First-principles data

| Crystal | Symmetry | Theory | Remark | Energy of mixing from PbS and CdS in the Fm-3m structure [meV/atom] |
|---|---|---|---|---|
| CdPbS2 | P4/mmm | DFT-HSE06 | doubtful: it includes the strain energy of another functional's geometry | 79.72 |